Simulation summary

compound  symmetry  case  functional  result
RbCaClI₂  P4/mmm  under 4 GPa  DFT-PBEsol  calculated minimum direct band gap 3.972 eV
LuYO₃  P3m1  -  DFT-PBE  reciprocal of the direction-averaged inverse hole effective mass 0.882 m₀; isotropic shear modulus μ (Hill approximation) 40.68 GPa; modulus of elasticity (Hill average) 111.8 GPa; elastic stiffness constant C11 252.2 GPa; elastic stiffness constant C12 144.5 GPa
Ru4Ir3  P3m1  -1.5% uniaxial strain along [11-20]  CHGNet 0.3.0 (machine-learned potential)  strain energy 2.002 meV per atom; axial stress under uniaxial loading (tensile positive) -3.020 GPa
Zr₄Ti₂NbN₇  R-3m  -  MACE-MPA-0 (machine-learned potential)  enthalpy of formation -1.62 eV/atom